Ziman's formula (on r2SCAN's electron-phonon coupling, with PBEsol's spin-orbit correction) gives Na4Au2O (space group P4/nmm) (spin-orbit: if heavy) a relative increase in electron-phonon resistivity with temperature at 300 K in r²SCAN (spin-orbit correction included, if any) of 0.349 % per K.